First-principles data

At the r²SCAN+rVV10 level, clean c-TaN(100) substrate, distorted, after SiBr₄ adsorption (intact molecule, surface coverage 0.65 nm^-2) (remark: partly dissociated, with a bond stretched by over 18%; the thin slab distorts; the surface is metastable, as it has a lower form; at best metastable, as a reacted form is lower in r2SCAN+rVV10) shows a shortest bond from adsorbate Br to surface Ta of 2.64 angstrom, a shortest bond from adsorbate Si to surface N of 1.84 angstrom and a maximum change in Br–Si bond length upon adsorption of 0.557 angstrom.